DFT results

[HSE06] K₂Tl₃GaBr₆ (space group C2/m): calculated minimum vertical gap between the valence and conduction bands = 3.12 eV, calculated SOC-corrected band gap = 2.96 eV, calculated minimum direct band gap with spin-orbit coupling = 2.97 eV
[HSE06] TlGd(SeO₄)₂ (space group P3̄m1): calculated minimum vertical gap between the valence and conduction bands = 5.90 eV, calculated SOC-corrected band gap = 5.47 eV
[HSE06] C₁₃H₁₆AgBrN₂ (space group P1̄): calculated minimum vertical gap between the valence and conduction bands = 4.49 eV, calculated SOC-corrected band gap = 4.43 eV
[HSE06] K5AuO2Se (space group P4/mmm): calculated minimum vertical gap between the valence and conduction bands = 2.71 eV, calculated SOC-corrected band gap = 2.45 eV, calculated minimum direct band gap with spin-orbit coupling = 2.65 eV
[HSE06] KNaLa₂Br₈ (space group P2/m): calculated minimum vertical gap between the valence and conduction bands = 4.76 eV, calculated SOC-corrected band gap = 4.63 eV, calculated minimum direct band gap with spin-orbit coupling = 4.63 eV
[HSE06] SrLaON (space group Pmma): calculated minimum vertical gap between the valence and conduction bands = 2.09 eV, calculated SOC-corrected band gap = 2.08 eV
[HSE06] C₁₄H₁₄IN₃O₂ (space group P1̄): calculated minimum vertical gap between the valence and conduction bands = 4.34 eV, calculated SOC-corrected band gap = 4.29 eV, calculated minimum direct band gap with spin-orbit coupling = 4.35 eV
[HSE06] C₇H₃Br₂N (space group C2/m): calculated minimum vertical gap between the valence and conduction bands = 4.18 eV, calculated SOC-corrected band gap = 4.12 eV
[HSE06] Ca2Mn2Si4O11(OH)4·2H2O (space group C2): calculated minimum vertical gap between the valence and conduction bands = 3.19 eV
[HSE06] Sr2ErBiO6 (space group P21/c) (remark: 4f levels left out): calculated minimum vertical gap between the valence and conduction bands = 4.02 eV, calculated SOC-corrected band gap = 3.80 eV, calculated minimum direct band gap with spin-orbit coupling = 4.04 eV
[HSE06] SrCaZnSbAs (space group Cmc21): calculated minimum vertical gap between the valence and conduction bands = 1.02 eV, calculated SOC-corrected band gap = 0.87 eV, calculated minimum direct band gap with spin-orbit coupling = 0.92 eV
[HSE06] CaLaTiO4 (space group Aem2): calculated minimum vertical gap between the valence and conduction bands = 1.93 eV
[HSE06] K₆PuBr₈ (space group R3̄): calculated minimum vertical gap between the valence and conduction bands = 1.51 eV
[HSE06] Sr3TeSe2 (space group P-3m1): calculated minimum vertical gap between the valence and conduction bands = 3.17 eV, calculated SOC-corrected band gap = 2.27 eV, calculated minimum direct band gap with spin-orbit coupling = 3.06 eV
[HSE06] KMoO₂(AsO₄) (space group Pnma): calculated minimum vertical gap between the valence and conduction bands = 4.46 eV, calculated SOC-corrected band gap = 4.28 eV
[HSE06] Mn₂VO₄ (space group Cm): calculated minimum vertical gap between the valence and conduction bands = 1.19 eV